First-principles data

Crystal	Symmetry	Case	Method	Remark	Result
Sc₃Y₃AsS₅	Cm, monoclinic	-	HISS	-	density of states within about 0.4 eV of the Fermi level 0.364 states/eV per atom; energy of mixing from Sc6AsS5 and Y6AsS5 in the C2/m structure 24.16 meV/atom
TiSc₃N₄	Cmmm, orthorhombic	neutral titanium on the scandium site (TiSc) (site 1 of 2), 32-site supercell	PBEsol	-	density of states within about 0.4 eV of the Fermi level 0.213 states/eV per atom
AsS	C2/m, monoclinic	-	HSE06+D3(BJ)	-	density of states within about 0.4 eV of the Fermi level 0.031 states/eV per atom
NiCo₂W	P4/mmm, tetragonal	-	r²SCAN	doubtful: the average over energy may be far from the value at the Fermi level itself, and can even change the other way	density of states within about 0.4 eV of the Fermi level 0.802 states/eV per atom